Simulation summary

Within r2SCAN, Al-site Ni in calcite-type AlBO3 (1-in-8 replacement) is found to have a lattice constant a of 4.482 Å, a lattice constant c of 13.77 Å, a mean distance from the doped site to its 6 nearest neighbours of 1.993 Å and a change in volume per atom of 1.034 %.
Within r2SCAN+rVV10, the Pd2In (001) surface [Pnma] (12.4 Å thick film) (remark: doubtful: it includes the strain energy of another functional's geometry) is found to have a surface energy of 1.62 J/m2.
Within HISS, the Li2PtF6 (100) surface [P42/mnm] (7.0 Å thick film) is found to have an electron affinity of 8.22 eV.
PtAgBi2 [P-3m1] was studied in GAM, where its density of states within about 0.4 eV of the Fermi level equals 0.362 states/eV per atom.
Within LDA, S-site P (site 3 of 5) in ordered MoS1.25Se0.5Te0.25 [P3m1] (1-in-15 replacement) is found to have a computed gap between filled and empty levels of 0.000 eV.
ZrTiSn [P4/nmm] was studied in PET-OMAD-S (machine-learned potential), where its volume equals 20.4 Å³/atom.
Within r2SCAN+D3(BJ)-ATM, Y-site Lu in Mg3La4Y [P4/mmm] (1-in-4 replacement) is found to have a substitution energy of 0.06 eV.
PdAg5Sn2 [P3m1] was studied in HSE06, where its density of states within about 0.4 eV of the Fermi level equals 0.289 states/eV per atom.
Within PBEsol, Nb8Sn3AuC4 [Imm2] is found to have a density of states within about 0.4 eV of the Fermi level of 0.499 states/eV per atom and a highest zone-centre vibration of the computed cell of 657.2 cm⁻¹.
the Hf4CN (100) surface [I41md] (3.8 Å thick film) was studied in BEEF-vdW, where its density of states within about 0.2 eV of the Fermi level equals 0.970 states/eV per atom.
Within PET-OMat-S (machine-learned potential), PtZn7Ag [Fmm2] is found to have a transverse speed of sound in a polycrystal of 1.475 km/s and an elastic Debye temperature of 201.0 K.
Cs2Tl3IBr4 [Cm] was studied in PET-MAD-S 1.6+D3(BJ) (machine-learned potential), where its energy of formation equals -1.48 eV/atom.
the ZrIn2 (001) surface [I41/amd] (6.8 Å thick film) was studied in r2SCAN, where its work function equals 3.97 eV.
Nb4Al2CN [P-3m1] was studied in PBEsol, where its density of states within about 0.4 eV of the Fermi level equals 0.399 states/eV per atom.
Within r2SCAN+SOC, Ba2CuZn [R3m] (remark: doubtful: it includes the strain energy of another functional's geometry) is found to have an energy of formation of -0.12 eV/atom.
Cd-site In in ordered Cd0.25Hg0.75S0.25Te0.75 [R3m] (1-in-4 replacement) was studied in r2SCAN, where its lattice constant a equals 9.103 Å, its lattice constant c equals 11.10 Å, its mean distance from the doped site to its 4 nearest neighbours equals 2.758 Å and its change in volume per atom equals 1.024 %.